First-principles data

Task: estimate the SevenNet-l3i5 (machine-learned potential) result for Bi2RuFeO6 (R3).
Answer: lowest ω_opt(Γ) (< 0 if imaginary) 77.65 cm-1

Task: estimate the DFT (PBEsol) result for NaCuS (P4/nmm) (+3% (001) biaxial strain).
Answer: lowest ω_opt(Γ) (< 0 if imaginary) 66.56 cm-1

Q: What does Stillinger-Weber (force field) give for ordered ZnSe0.5Te0.5 (R3m) (+2% uniaxial deformation along [0001])?
A: The lowest ω_opt(Γ) (< 0 if imaginary) is 75.81 cm-1.

Task: estimate the MACE-MPA-0 (machine-learned potential) result for CuPt-ordered In0.5Ga0.5P (R3m) (0.5 GPa).
Answer: lowest ω_opt(Γ) (< 0 if imaginary) 67.40 cm-1